[DFT-PBEsol] CoAu2CuSn2 (Immm, No. 71), uniaxial strain ∥ [100]: -1.5% (remark: not the ground state): maximum first-shell Sn–neighbour separation r_max = 2.845 angstrom, average strain perpendicular to the loading direction = 0.561 %